Simulation summary

Q: What does PBE give for SnGe$_{2}$Se$_{3}$ in Cm (under biaxial strain of -0.8% in the (001) plane)?
A: The atomic volume is 25.3 Å^3/atom.